At the GGA-PBE level, trigonal AlGaO6Te (space group P312, No. 149) shows an electron mass in the lightest direction of 0.252 mₑ, an electron mass in the heaviest direction of 0.252 mₑ, a density-of-states mass of the electrons of 0.245 mₑ, an electrons' distance to the next band at their edge of 4.76 eV, a hole mass in the lightest direction of 1.30 mₑ and a hole mass in the heaviest direction of 13.69 mₑ.
According to HSE, tetragonal AlAs4CuSi2 (space group I-4, No. 82) has a calculated least direct gap of 1.41 eV.